Relaxed structures from a DFT study of a free-standing (010) film of 6 cation layers cut from polar orthorhombic (Pca21) HfO2; polar axis c, with 1 × (O replaced by 2 Cl) on each face per 26 Å² cell

They can include metastable forms, forms that only their symmetry keeps from distorting, and reference structures, such as a clean host or a free molecule. Many lattices were held, and may come from another functional. Learned potentials proposed many of the starting structures, and made any amorphous part.

A film (4 Cl, 12 Hf and 22 O atoms), relaxed in r2SCAN+rVV10:
38
Lattice="5.0381 0 0 0 5.2247 0 0 0 30.2" pbc="T T F"
Cl 4.962 1.342 6.985
Cl 2.639 4.317 7.099
O 2.243 1.776 8.41
Hf 3.853 2.685 8.698
Hf 1.385 0.208 9.136
O 0.062 3.928 9.852
O 2.606 3.942 9.969
O 4.848 1.36 10.089
O 2.254 1.039 10.794
Hf 1.25 2.755 11.283
Hf 3.79 5.019 11.384
O 3.077 3.248 12.293
O 0.571 4.482 12.307
O 0.551 1.867 12.972
O 3.171 0.593 13.156
Hf 1.266 0.139 14.018
Hf 3.78 2.402 14.017
O 0 3.813 14.959
O 2.518 3.951 14.983
O 0.008 1.216 15.37
O 2.518 1.355 15.412
Hf 1.258 2.764 16.348
Hf 3.785 5.027 16.334
O 0.612 4.552 17.258
O 3.094 3.288 17.354
O 3.117 0.653 18.076
O 0.582 1.914 18.054
Hf 1.279 0.147 18.994
Hf 3.736 2.407 19.067
O 5.033 3.908 19.83
O 2.469 3.877 20.113
O 5.015 1.183 20.324
O 2.485 1.313 20.484
Hf 1.097 2.729 21.328
Hf 3.831 5.007 21.361
O 4.581 3.448 22.167
Cl 2.156 4.084 23.132
Cl 4.966 1.004 23.215

A film (4 Cl, 12 Hf and 22 O atoms), relaxed in r2SCAN+rVV10:
38
Lattice="5.0381 0 0 0 5.2247 0 0 0 30.4" pbc="T T F"
Cl 4.991 1.372 6.997
Cl 2.669 4.345 7.113
O 2.272 1.803 8.424
Hf 3.882 2.712 8.713
Hf 1.415 0.234 9.151
O 0.092 3.955 9.868
O 2.635 3.969 9.984
O 4.878 1.386 10.102
O 2.284 1.064 10.809
Hf 1.28 2.781 11.298
Hf 3.821 5.046 11.401
O 3.107 3.274 12.307
O 0.602 4.506 12.326
O 0.582 1.888 12.986
O 3.201 0.616 13.173
Hf 1.296 0.165 14.039
Hf 3.814 2.429 14.031
O 0.032 3.836 14.973
O 2.556 3.977 15.009
O 0.037 1.248 15.389
O 2.551 1.39 15.425
Hf 1.295 2.797 16.367
Hf 3.816 5.061 16.359
O 0.682 4.61 17.224
O 3.101 3.338 17.412
O 3.121 0.72 18.072
O 0.588 1.952 18.091
Hf 1.302 0.18 18.997
Hf 3.8 2.445 19.1
O 4.803 4.162 19.587
O 2.358 3.84 20.297
O 0.117 1.256 20.414
O 2.612 1.27 20.53
Hf 3.935 4.992 21.248
Hf 1.364 2.512 21.685
O 4.79 3.42 21.97
Cl 0.154 0.879 23.285
Cl 2.474 3.85 23.403
